[Au(NH3)(H2O)3]³⁺ in aqueous solution (square-planar geometry, singlet state) was studied in ωB97M-V/SMD//B3LYP-D4 with no outer waters, where its partial charge on Au from IAO population analysis equals 1.56 e, its intrinsic atomic orbital charge on the ammonia ligand equals 0.50 e, its mean IAO partial charge on the H₂O ligands equals 0.31 e and its IAO partial charge of the most positively charged hydrogen atom equals 0.483 e.